First-principles data

1. orthorhombic Mn4Si2Tb (130) (Cmmm, No. 65): r2SCAN meta-GGA surface energy σ 1.6 J m-2
2. monoclinic Rh2Th5 (310) (C2/c, No. 15): r2SCAN meta-GGA surface energy σ 1.3 J m-2
3. BaLaO (P4/nmm), (103) surface: r2SCAN+rVV10 surface energy σ 0.5 J m-2
4. trigonal ordered Mg0.2Zn0.8Te (10-10) (P3m1, No. 156): r2SCAN meta-GGA surface energy σ 0.3 J m-2
5. orthorhombic Hg2PmTe (151) (Cmcm, No. 63): r2SCAN+rVV10 surface energy σ 0.7 J m-2
6. cubic In3Nb13 (211) (Fm-3, No. 202): r2SCAN meta-GGA surface energy σ 2.2 J m-2
7. hexagonal N2Sc3Si (20-21) (P63/mmc, No. 194): r2SCAN meta-GGA surface energy σ 1.5 J m-2
8. monoclinic Hf3LiSi3 (20-1) (C2/m, No. 12): r2SCAN meta-GGA surface energy σ 1.4 J m-2
9. rhombohedral B6CdO18SnSr6 (02-21) (R-3, No. 148): r2SCAN meta-GGA surface energy σ 1.0 J m-2
10. tetragonal GaHf4Si (201) (P4/mcc, No. 124): r2SCAN meta-GGA surface energy σ 2.3 J m-2
11. hexagonal Ge3Hf5N (0001) (P63/mcm, No. 193): r2SCAN meta-GGA surface energy σ 2.0 J m-2
12. Sc2MgN (P63/mmc), (10-10) surface: r2SCAN meta-GGA surface energy σ 1.2 J m-2